DFT results

| Compound | Space group | Case | Theory | Remark | Maximum zone-center phonon frequency (no LO-TO splitting) [cm⁻¹] |
|---|---|---|---|---|---|
| L21 TaCo2Al | - | -1.5% uniaxial strain along [110] | DFT-r2SCAN | without LO-TO splitting | 340 |
| InGaAs2 | Cm | +1.5% biaxial strain in the (001) plane, other dimensions held | MACE-MPA-0 (machine-learned potential) | without LO-TO splitting | 226 |